{"formula": "La4Ge3S12", "sg": "R3c", "xc": "r2SCAN meta-GGA", "average phonon frequency of the La atoms [cm^-1]": 98, "average phonon frequency of the Ge atoms [cm^-1]": 211, "average phonon frequency of the S atoms [cm^-1]": 232}
{"formula": "Cu2ZnSnSe3S", "sg": "No. 1", "xc": "r2SCAN meta-GGA", "average phonon frequency [cm^-1]": 155, "θD (from mean phonon frequency) [K]": 298, "width of the widest forbidden frequency range between phonon bands [cm^-1]": 45, "ZPE [meV per atom]": 28.9, "cv at 298 K [kJ/(kg K)]": 0.325}
{"formula": "Sn3W(PO4)6", "sg": "No. 146", "xc": "r2SCAN meta-GGA", "average phonon frequency of the Sn atoms [cm^-1]": 216, "average phonon frequency of the W atoms [cm^-1]": 215, "average phonon frequency of the P atoms [cm^-1]": 653, "average phonon frequency of the O atoms [cm^-1]": 521}
{"formula": "PtGeTe", "sg": "No. 198", "xc": "r2SCAN meta-GGA", "average phonon frequency of the Pt atoms [cm^-1]": 127, "average phonon frequency of the Ge atoms [cm^-1]": 187, "average phonon frequency of the Te atoms [cm^-1]": 148}